Simulation summary

According to rev-vdW-DF2, ordered Rb0.75Li0.25I2 (No. 8) (remark: doubtful) has an electron effective mass m* of 0.67 m_e.
According to GFN1-xTB (tight binding), ordered MoS1.2Se0.8 (No. 8) (remark: doubtful: it relaxed to a cell whose proportions differ from the given one's by over 8%) has an electron effective mass m* of 0.89 m_e.